Calculations on the reaction GeCl2(g) + Cl* → GeCl3* (insertion in a surface bond) at a surface Si atom on Si(001)-(2×1):Cl (cell area 2.36 nm²) with transition-state theory on HSE06-D3(BJ)//r²SCAN+rVV10 with a ωB97M-V cluster correction (remark: not checked against measurements) yield a decadic logarithm of the unimolecular rate constant (s⁻¹) for reaction of the adsorbed complex at 800 °C of 6.5 and a decadic logarithm of the unimolecular rate constant (s⁻¹) for reaction of the adsorbed complex at 1000 °C of 7.3. Calculations on the reaction GeH2* → GeH* + H* (decomposition of an adsorbed fragment; the group's H moves to a surface Ge atom that is two bonds from its site) bridging the two atoms of one dimer (Ge and Ge) on otherwise bare Si(001)-2×1 with a single-atomic-layer Ge termination (2.36 nm² supercell) with transition-state theory on RPBE//r²SCAN+rVV10 (remark: r2SCAN+rVV10 missed its lab check on barriers; a lower path may exist; a state with two lone dangling bonds may have a lower, spin-polarized form) yield a decadic logarithm of the kinetic constant for passing over the barrier, k in s⁻¹, at 400 °C of 6.4, a decadic logarithm of the kinetic constant for passing over the barrier, k in s⁻¹, at 600 °C of 7.9, a decadic logarithm of the kinetic constant for passing over the barrier, k in s⁻¹, at 800 °C of 8.9 and a decadic logarithm of the kinetic constant for passing over the barrier, k in s⁻¹, at 1000 °C of 9.6. With transition-state theory on HSE06-D3(BJ)//r²SCAN+rVV10, we obtain for the reaction O-H* + Si2H6 → O-SiH2(SiH3)* + H2 (first ligand exchange) on OH-covered a-SiO2 with 4.1 OH sites per nm² (cell area 1.45 nm²) (remark: r2SCAN+rVV10 missed its lab check on barriers; one patch of a glass that a learned potential made) a decadic logarithm of the unimolecular rate constant (s⁻¹) for reaction of the adsorbed complex at 300 °C of -2.7 and a decadic logarithm of the unimolecular rate constant (s⁻¹) for reaction of the adsorbed complex at 400 °C of -0.8.